We ran DFT-HSE06 on Sr4Ir4AlSnSi2 in I4mm and found that its compression modulus is 38 GPa.

When the magnesium zinc silicide MgZnSi in F-43m is calculated with DFT-HSE06, the compression modulus is 69 GPa.

We ran DFT (LDA) on the gold tantalum telluride Au3TaTe4 in P-43m and found that its compression modulus is 34 GPa.

We ran DFT-PBEsol on Hf4CuGeN2 in P-6m2 and found that its compression modulus is 177 GPa.

When the Ta-Nb-Sn compound TaNbSn in I4mm is calculated with PET-OMat-S (machine-learned potential), the compression modulus is 153 GPa.

When the lutetium rhodium platinum boride LuRh2PtB in P4/mmm is calculated with DFT-PBEsol, the compression modulus is 212 GPa.

When RbCdIrI3BrCl2 in P1 is calculated with PET-MAD-S 1.6 (machine-learned potential), the compression modulus is 15 GPa.

We ran DFT-HSE06 on the tin manganese oxide Sn3MnO in Pm-3m and found that its compression modulus is 63 GPa.

We ran PET-OMat-S (machine-learned potential) on the Mn-In-Sn compound MnInSn in Pmmm and found that its compression modulus is 31 GPa.

When the Mg-Hf-Pt compound MgHfPt2 in Fm-3m is calculated with DFT-PBEsol, the compression modulus is 173 GPa.

We ran DFT-PBEsol on Zn2SiO4 in I-42m and found that its compression modulus is 107 GPa.

When the Ru-Pt compound RuPt4 in I4/m is calculated with DFT-PBEsol, the compression modulus is 301 GPa.

When the beryllium zinc cadmium selenide BeZnCd4Se6 in Cm is calculated with PET-OMAD-S (machine-learned potential), the compression modulus is 56 GPa.

We ran DFT-HSE06 on Sc3Pd2Al3Si in P-62m and found that its compression modulus is 109 GPa.

We ran DFT-PBEsol on Fe6SnSi in P4/mmm and found that its compression modulus is 203 GPa.

When Ag4Li2InGa in P4/mmm is calculated with DFT-HSE06, the compression modulus is 67 GPa.

We ran DFT-PBEsol on the Mg-Cd-Zr-Zn compound MgCd3Zr4Zn4 in I4mm and found that its compression modulus is 84 GPa.

When the beryllium zinc lead arsenide BeZnPb2As4 in I-4 is calculated with MACE-MPA-0 (machine-learned potential), the compression modulus is 57 GPa.

When the lanthanum platinum nickel nitride La2PtNiN in P4/mmm is calculated with DFT-HSE06, the compression modulus is 111 GPa.

When Ga2AlNP2 in I-4m2 is calculated with PET-OMAD-S (machine-learned potential), the compression modulus is 103 GPa.

We ran PET-OMat-S (machine-learned potential) on Ti4C2SbAs in P-6m2 and found that its compression modulus is 146 GPa.

We ran DFT-PBEsol on the Ti-Rh-Al compound TiRh2Al3 in P4/mmm and found that its compression modulus is 166 GPa.

When Pb5SSe2Te2 in R-3m is calculated with DFT-PBEsol, the compression modulus is 51 GPa.

When BaCuSiGe2 in I4mm is calculated with DFT-PBEsol, the compression modulus is 76 GPa.